compound	symmetry	functional	average distance from Sb to its 6 nearest neighbors [angstrom]	average distance from Bi to its 6 nearest neighbors [angstrom]
Bi1 Cl4 Sb3 Se4	Cm	rVV10	2.900	2.898